First-principles data

Compound	Symmetry	Method	Remark	Alloy formation enthalpy from the Cm parent compounds In2GaAlS6 and Sc2GaAlS6 [meV/atom]
ScInGaAlS6	Cm, #8	DFT (LDA)	doubtful: it includes the strain energy of another functional's geometry	1.167